1. (100)-oriented freestanding β-Ga<sub>2</sub>O<sub>3</sub> (C2/m) film 6 cation layers thick, planes indexed in a 12.2 Å × 3.0 Å × 5.8 Å cell, no surface passivation, after in-plane cell relaxation, using pre-relaxation areas: r2SCAN+rVV10 (remark: not checked against measurements) lower principal in-plane strain from the bulk's lattice (positive if tensile) -1.22 %, higher principal in-plane strain from the bulk's lattice (positive if tensile) -0.65 %, energy gained by relaxing the in-plane lattice 5.9 meV per cation
2. free-standing (010) slab of polar orthorhombic (Pca21) Hf<sub>0.5</sub>Zr<sub>0.5</sub>O<sub>2</sub> with 6 cation layers, polar axis c, Hf and Zr in alternate planes, in-plane lattice relaxed, with areas as cut, bare: r2SCAN+rVV10 (remark: not checked against measurements) lower principal in-plane strain from the bulk's lattice (positive if tensile) -0.70 %, higher principal in-plane strain from the bulk's lattice (positive if tensile) 1.12 %, energy gained by relaxing the in-plane lattice 4.6 meV per cation
3. m-ZrO<sub>2</sub> (001) slab in vacuum (P21/c, 2 cation layers), in-plane cell optimized, areas taken as A<sub>0</sub> (as cut), no surface passivation: r2SCAN+rVV10 (remark: not checked against measurements; the film left that phase as it relaxed, and what it became depends on the search) lower principal in-plane strain from the bulk's lattice (positive if tensile) -10.24 %, higher principal in-plane strain from the bulk's lattice (positive if tensile) 7.58 %, energy gained by relaxing the in-plane lattice 845.0 meV per cation
4. a free-standing (110) film of 8 cation layers cut from cubic (fluorite, Fm-3m) CeO2, in-plane lattice relaxed, with areas as cut, bare: r2SCAN+rVV10 (remark: not checked against measurements) lower principal in-plane strain from the bulk's lattice (positive if tensile) -2.28 %, higher principal in-plane strain from the bulk's lattice (positive if tensile) 0.55 %, energy gained by relaxing the in-plane lattice 14.0 meV per cation
5. t-HfO<sub>2</sub> (001) slab in vacuum (P42/nmc, 4 cation layers), planes indexed in a 3.6 Å × 3.6 Å × 5.2 Å cell, no surface passivation, after in-plane cell relaxation, using pre-relaxation areas: r2SCAN+rVV10 (remark: not checked against measurements; the film left that phase as it relaxed, and what it became depends on the search) lower principal in-plane strain from the bulk's lattice (positive if tensile) -7.17 %, higher principal in-plane strain from the bulk's lattice (positive if tensile) 7.81 %, energy gained by relaxing the in-plane lattice 217.1 meV per cation
6. 6-cation-layer α-Al<sub>2</sub>O<sub>3</sub>(11-20) slab (corundum, R-3c) in vacuum, planes indexed in a 4.8 Å × 4.8 Å × 13.0 Å cell, no surface passivation, after in-plane cell relaxation, using pre-relaxation areas: r2SCAN+rVV10 (remark: not checked against measurements) lower principal in-plane strain from the bulk's lattice (positive if tensile) -1.29 %, higher principal in-plane strain from the bulk's lattice (positive if tensile) 0.35 %, energy gained by relaxing the in-plane lattice 4.4 meV per cation
7. free-standing (01-11) film of 6 cation layers cut from hexagonal (P-3m1) La2O3, planes indexed in a 3.9 Å × 3.9 Å × 6.1 Å cell, no surface passivation, after in-plane cell relaxation, using pre-relaxation areas: r2SCAN+rVV10 (remark: not checked against measurements) lower principal in-plane strain from the bulk's lattice (positive if tensile) -1.89 %, higher principal in-plane strain from the bulk's lattice (positive if tensile) -0.87 %, energy gained by relaxing the in-plane lattice 7.2 meV per cation